Calculated properties

Calculations on the (110) face of cubic BeCo (Pm-3m) (5.5 Å film) with MACE-MPA-0 (machine-learned potential) yield a surface energy of 2.80 J/m2. With DFT-LDA, we obtain for the (111) surface of Na2O (Fm-3m) (19.2 Å film) (remark: doubtful: it includes the strain energy of another functional's geometry) a surface energy of 0.48 J/m2. With r2SCAN meta-GGA, we obtain for the (001) surface of marcasite FeTe2 (Pnnm) (7.8 Å film) (remark: doubtful) a surface energy of 1.02 J/m2. With r2SCAN meta-GGA, we obtain for the (110) face of tetragonal ScTaMnCo (P4mm) (4.3 Å film) (remark: doubtful) a surface energy of 2.28 J/m2. Calculations on the (001) surface of FeGa3 (P42/mnm) (9.9 Å film) with PET-OMat-S (machine-learned potential) yield a surface energy of 1.51 J/m2. Calculations on the (11-20) surface of ScInN2 (R-3m) (6.5 Å film) with PET-OMat-S (machine-learned potential) yield a surface energy of 1.80 J/m2. With r2SCAN meta-GGA, we obtain for the (111) face of vacancy-ordered double perovskite Cs₂TeCl₆ (Fm-3m) (18.1 Å film) a surface energy of 0.08 J/m2. Calculations on the (100) surface of Y3Au2 (P4/mbm) (8.0 Å film) with PW91 (remark: doubtful: it includes the strain energy of another functional's geometry) yield a surface energy of 1.16 J/m2. With MACE-MPA-0+D3(BJ) (machine-learned potential), we obtain for the (11-20) surface of KBrF6 (R-3) (7.6 Å film) a surface energy of 0.13 J/m2. With PBE+D3(BJ), we obtain for the (100) face of orthorhombic In₂AlAs₃ (Imm2) (8.4 Å film) (remark: doubtful: it includes the strain energy of another functional's geometry) a surface energy of 0.73 J/m2. With PET-OMAD-S (machine-learned potential), we obtain for the (010) face of β-WP₂ (5.6 Å film) a surface energy of 1.36 J/m2. Calculations on the (111) surface of L12 Pd3Au (Pm-3m) (4.5 Å film) with PET-OMat-S (machine-learned potential) yield a surface energy of 1.21 J/m2.